Computed values

Within HSE12s, NiF$_3$ in R$\bar{3}$c, #167 (on the lattice of PdF3) (remark: doubtful: it relaxed to a cell whose proportions differ from the given one's by over 8%) is found to have a calculated energy gap of 0.00 eV.

Within BLYP+U, Be$_3$HgS$_3$Se in P3m1, #156 (remark: doubtful) is found to have an ε$_∞$ (isotropic average) of 6.441 and a n$_∞$ (orientational average) of 2.538.

HfVGa in Imma, #74 was studied in PET-MAD-S 1.6 (machine-learned potential), where its incompressibility equals 118 GPa.

Zn$_5$Cu$_4$ in I4/mmm, #139 (on the lattice of Au5Cu4) was studied in GGA-PBEsol, where its calculated energy gap equals 0.00 eV.

Ti$_4$N$_4$At$_3$Br in Fmm2, #42 was studied in optB88-vdW (remark: doubtful: it includes the strain energy of another functional's geometry), where its ΔE$_f$ equals -1.43 eV atom⁻¹.

Within GGA-PBEsol, Hg$_5$Zn$_2$Se$_7$ in I$\bar{4}$m2, #119 is found to have an incompressibility of 55 GPa.

Within GGA-PBEsol, Na5LiTePo2 in Imm2 is found to have a volume per atom of 31.8 Å3/atom.

MoNiAl2 in Fm-3m (+2% biaxial strain in the (001) plane) was studied in HSE03 (remark: without LO-TO splitting), where its maximum zone-center phonon frequency (no LO-TO splitting) equals 321 cm^-1.